Simulation summary

| Formula | Case | Theory | Remark | d_Ge-Si [Å] | Minimum Ge–Ge bond length [Å] | Longest Ge-Ge bond distance [Å] | Distance from surface Ge to the bonded Hf atom of the adsorbate [Å] |
|---|---|---|---|---|---|---|---|
| clean Si₀.₅Ge₀.₅(100)-p(2×2) with buckled dimers | surface Ge atom (bonded to Si and 2 Ge, and to Hf of the adsorbate; 0.2 Å below the adsorbate-free surface's top heavy atom) beside intact adsorbed HfCp(NMe2)3, coverage 0.82 per nm² | r²SCAN+rVV10 | one random arrangement of the alloy; partly dissociated, with a bond stretched by over 18%; at best metastable, as a reacted form is lower | 2.44 | 2.48 | 2.50 | 3.01 |